r2SCAN+rVV10+SOC run on La3P2S [P-3m1] finished: V/N = 26.9 Å^3/atom